Calculated properties

Cu2CoBr4 (I-42m); MACE-MPA-0 (machine-learned potential); lowest optical phonon at the zone centre (negative if imaginary) 43.82 cm⁻¹
Hf2WCr3 (R-3m), point defect Zr_Hf, 25% Zr; r²SCAN+rVV10; density of states within about 0.4 eV of the Fermi level 0.609 states/eV per atom
(10-10) MgSc2Pd3 surface (P-3m1), 11.9 Å film; vdW-DF3-opt1; work function 3.79 eV
(10-10) MgLaZn surface (P-62m), 19.1 Å film; HSE06; density of states within about 0.2 eV of the Fermi level 0.741 states/eV per atom
La4Ti2Zn2BiAs3O4 (Fmm2); r²SCAN+D3(BJ) (remark: doubtful: it includes the strain energy of another functional's geometry); energy of mixing from La2TiZnAs2O2 and La2TiZnBi2O2 in the P-4m2 structure 8.272 meV/atom
Rb2MgCdF6 (Fm-3m), (110) surface, 11.9 Å film; r2SCAN; surface energy 0.93 J/m2
Pd3Au2SnAs2 (Cm); rev-vdW-DF2; density of states within about 0.4 eV of the Fermi level 0.401 states/eV per atom
Ta3Nb3Pt2 (R32); r2SCAN; density of states within about 0.4 eV of the Fermi level 0.971 states/eV per atom
Ta2ReS5Se (Cm), two-dimensional crystal, 2 layers; HISS+SOC (remark: doubtful); work function 6.44 eV
Pd8AgZn2 (Immm); PBEsol; bulk modulus 167 GPa
SrPbSe2 (P4/mmm), point defect In_Pb, 1 in 8; r2SCAN; lattice constant a 4.394 Å; lattice constant c 6.215 Å; mean distance from the doped site to its 6 nearest neighbours 3.047 Å; change in volume per atom -0.798 %
KAlS2 (C2), point defect Zn_Al (site 2 of 2), 1 in 8; mBJ; net spin moment of the cell 1 μB; largest spin moment on one atom 0.339 μB